Simulation summary

compound; symmetry; case; method; result
barium lanthanum ruthenium oxide Ba2LaRuO6; No. 148; uniaxially strained by +3% along [0001]; PBEsol+DMFT; "largest long-lived d-shell local moment in the paramagnetic state 2.394 μB; largest instantaneous d-shell magnetic moment 2.707 μB"
intermetallic Ni2Cu; No. 164; -; PBEsol+DMFT; "largest long-lived d-shell local moment in the paramagnetic state 0.288 μB; largest instantaneous d-shell magnetic moment 1.019 μB; quasiparticle mass enhancement factor m*/m_b 2.164"
intermetallic Co4Pd4PtRu4; No. 87; -; PBEsol+DMFT; "largest long-lived d-shell local moment in the paramagnetic state 0.993 μB; largest instantaneous d-shell magnetic moment 1.712 μB; quasiparticle mass enhancement factor m*/m_b 2.053"
SmPdGe; Cmcm; on the lattice of SmAuGe; PBEsol+DMFT; "largest long-lived d-shell local moment in the paramagnetic state 0.025 μB; largest instantaneous d-shell magnetic moment 0.767 μB; quasiparticle mass enhancement factor m*/m_b 1.011"
LaPd4Ga; Cmmm; -; PBEsol+DMFT; "largest long-lived d-shell local moment in the paramagnetic state 0.021 μB; largest instantaneous d-shell magnetic moment 0.710 μB; quasiparticle mass enhancement factor m*/m_b 1.017"
FeNi4Ga3; P4/mmm; -; PBEsol+DMFT; "largest long-lived d-shell local moment in the paramagnetic state 2.474 μB; largest instantaneous d-shell magnetic moment 2.710 μB"
hafnium titanium silicide HfTiSi; No. 129; -; PBEsol+DMFT; "largest long-lived d-shell local moment in the paramagnetic state 0.182 μB; largest instantaneous d-shell magnetic moment 1.633 μB; quasiparticle mass enhancement factor m*/m_b 1.129"
FeNb2S6; Cm; Cm order with 67% unlike pairs; PBEsol+DMFT; "largest long-lived d-shell local moment in the paramagnetic state 0.055 μB; largest instantaneous d-shell magnetic moment 1.699 μB"